Within hybrid DFT (HSE06), a Si dangling bond (backed by three O) with P in place of the Si near the interface of SiO2 on Si0.75Ge0.25(110) strained to Si (4.3 Å into the amorphous SiO2 from interface 2) (remark: one site in one model; not checked against measurements) is found to have a passivation reaction energy (negative if exothermic) exchanging atoms with black P and Si (Fermi level at mid-gap of Si0.75Ge0.25) of 0.68 eV.